r²SCAN+rVV10 run on chalcopyrite silver gallium disulfide in I-42d finished: net magnetic moment = 0.0 μB/atom
r²SCAN+rVV10 run on Nb6I13F in Cmc21 finished: net magnetic moment = 0.0 μB/atom
r2SCAN run on GaGeIr2O8 in Immm finished: net magnetic moment = 0.0 μB/atom
r2SCAN run on Sn2(AsO4)(PO4)(OH)2·2H2O in P1 finished: net magnetic moment = 0.0 μB/atom
r²SCAN+rVV10 run on Ag2Cd2Be2AlBS8 in P-4 finished: net magnetic moment = 0.0 μB/atom
r2SCAN run on FeRhB in Cmcm finished: net magnetic moment = 1.0 μB/atom
r2SCAN run on CsPd4Se2Cl4 in P-42m finished: net magnetic moment = 0.0 μB/atom
r2SCAN run on RhBe in Pm-3m finished: net magnetic moment = 0.0 μB/atom
HSE06 run on CsTlZrF8 in C2/c finished: net magnetic moment = 0.0 μB/atom
r2SCAN run on Sc2Zr3In10Pb5 in F222 finished: net magnetic moment = 0.0 μB/atom
r2SCAN run on SrO (strontium monoxide) in P21/c finished: net magnetic moment = 0.0 μB/atom
r²SCAN+rVV10 run on K2MgSiS4 in P4/nbm finished: net magnetic moment = 0.0 μB/atom
r2SCAN run on Fe2Ni3Al in P4/mmm finished: net magnetic moment = 1.2 μB/atom
r2SCAN run on Ba5Ir2O12 in R-3m finished: net magnetic moment = 0.0 μB/atom
r²SCAN+U run on HgMoO4 in P-1 finished: net magnetic moment = 0.0 μB/atom
r2SCAN run on Ba5Ta8Te9 in Cmmm (remark: the magnetic order is undecided) finished: net magnetic moment = 0.0 μB/atom